Formula & Symmetry & System & Functional & Remark & Result \\
\hline
PtRh$_{2}$Zn & I4/mmm & - & r²SCAN+SOC & - & average band velocity magnitude at E$_{F}$ 1.885 10⁵ m/s \\
BaPdSrZn & R3m & - & optB86b-vdW & doubtful & average band velocity magnitude at E$_{F}$ 3.111 10⁵ m/s \\
ordered Al$_{0.5}$Ga$_{0.5}$ & P$\bar{6}$m2 & - & HSE03 & doubtful & average band velocity magnitude at E$_{F}$ 16.70 10⁵ m/s \\
L12 AuPd$_{3}$ & - & - & r²SCAN & doubtful & average band velocity magnitude at E$_{F}$ 2.619 10⁵ m/s \\
CuGaW$_{2}$ & Pmmm & - & GGA-PBEsol & doubtful & average band velocity magnitude at E$_{F}$ 5.349 10⁵ m/s \\
Ba$_{3}$La & Pm$\bar{3}$m & - & BEEF-vdW & - & average band velocity magnitude at E$_{F}$ 2.648 10⁵ m/s \\
TiZnIn2 & P4/mmm & on the lattice of ScZnIn2 & GGA-PBEsol & doubtful & average band velocity magnitude at E$_{F}$ 5.228 10⁵ m/s \\
L12 Ag$_{3}$Mg & Pm$\bar{3}$m & - & HSE & doubtful & average band velocity magnitude at E$_{F}$ 12.29 10⁵ m/s \\
LaNi$_{2}$Ti & Amm2 & lattice fixed to that of LaScNi$_{2}$ & r²SCAN & - & average band velocity magnitude at E$_{F}$ 2.724 10⁵ m/s; direction-averaged ω$_{p}$ 3.507 eV; product of resistivity and electron mean free path, averaged over directions 13.95 10⁻¹⁶ Ω m² \\
BaGeSb & P$\bar{6}$m2 & lattice fixed to that of BaGeAs & PBEsol+D3(BJ) & doubtful & average band velocity magnitude at E$_{F}$ 6.546 10⁵ m/s \\
PdPtSb$_{2}$ & P$\bar{3}$m1 & - & HSE & doubtful & average band velocity magnitude at E$_{F}$ 7.942 10⁵ m/s \\
zirconium monosulfide & P4/nmm & (110)-plane biaxial strain: -0.8% & TM & doubtful & average band velocity magnitude at E$_{F}$ 4.755 10⁵ m/s \\
Ti & P6/mmm & -2.4% uniaxial strain along [1-100] & rSCAN & - & average band velocity magnitude at E$_{F}$ 2.332 10⁵ m/s \\
AgIn & P4/nmm & - & LAK & doubtful & average band velocity magnitude at E$_{F}$ 10.80 10⁵ m/s \\
GaY & Cmcm & - & GGA-PBEsol & doubtful & average band velocity magnitude at E$_{F}$ 2.723 10⁵ m/s \\
LaLuO$_{2}$ & R$\bar{3}$m & - & GGA-PBEsol & doubtful & average band velocity magnitude at E$_{F}$ 4.670 10⁵ m/s \\
SiZn$_{3}$ & Cmmm & lattice fixed to that of Cu$_{3}$Si & WC & doubtful & average band velocity magnitude at E$_{F}$ 13.31 10⁵ m/s \\
AlGa$_{2}$Ge & P4/mmm & - & r²SCAN & doubtful & average band velocity magnitude at E$_{F}$ 12.26 10⁵ m/s \\
Nb$_{2}$V & P$\bar{3}$m1 & - & r²SCAN & doubtful & average band velocity magnitude at E$_{F}$ 3.047 10⁵ m/s \\
AgSn & Cmcm & - & MS-PBEl & doubtful & average band velocity magnitude at E$_{F}$ 10.02 10⁵ m/s \\
RuTeY$_{2}$ & R$\bar{3}$m & - & GGA-PBEsol & doubtful & average band velocity magnitude at E$_{F}$ 2.356 10⁵ m/s \\
AlMg$_{3}$ & Pm$\bar{3}$m & - & MS0 & doubtful & average band velocity magnitude at E$_{F}$ 10.34 10⁵ m/s \\
MoCu3 & Pmmm & - & GGA-PBEsol & - & average band velocity magnitude at E$_{F}$ 3.763 10⁵ m/s; direction-averaged ω$_{p}$ 5.751 eV; product of resistivity and electron mean free path, averaged over directions 8.202 10⁻¹⁶ Ω m² \\
Al$_{2}$CuNi & R3m & - & r²SCAN & doubtful & average band velocity magnitude at E$_{F}$ 6.153 10⁵ m/s \\
NiPtTiZn & I$\bar{4}$m2 & -2.25% strain along the [100] axis, no transverse cell relaxation & MGGAC & - & average band velocity magnitude at E$_{F}$ 1.671 10⁵ m/s \\
IrLa & R$\bar{3}$m & - & r²SCAN & doubtful & average band velocity magnitude at E$_{F}$ 2.523 10⁵ m/s \\
hcp Au & P63/mmc & - & GGA-PBEsol & doubtful & average band velocity magnitude at E$_{F}$ 12.93 10⁵ m/s \\
AuCuZr$_{2}$ & P4/mmm & - & r²SCAN & - & average band velocity magnitude at E$_{F}$ 2.615 10⁵ m/s; direction-averaged ω$_{p}$ 4.035 eV; bare in-plane plasma frequency ω$_{p}$,ab 3.866 eV; intraband plasma frequency ω$_{p}$ (E ∥ c) 4.355 eV; product of resistivity and electron mean free path, averaged over directions 11.58 10⁻¹⁶ Ω m²; (ρλ)_ab 13.50 10⁻¹⁶ Ω m² \\
MgZr$_{3}$ & I4/mmm & (001)-plane biaxial strain: +0.75% & GGA-PBEsol & - & average band velocity magnitude at E$_{F}$ 2.565 10⁵ m/s; strain energy 1.072 meV/atom; direction-averaged in-plane stress σ$_{ip}$ (positive for tension) 1.089 GPa \\
CuNbNiRu & Pmmm & - & vdW-DF2 & - & average band velocity magnitude at E$_{F}$ 3.334 10⁵ m/s \\
CuInY$_{2}$ & P4/mmm & - & GGA-PBEsol & doubtful & average band velocity magnitude at E$_{F}$ 2.909 10⁵ m/s \\
Mn3Al & Fm-3m & - & r²SCAN & not the ground state & average band velocity magnitude at E$_{F}$ 3.831 10⁵ m/s \\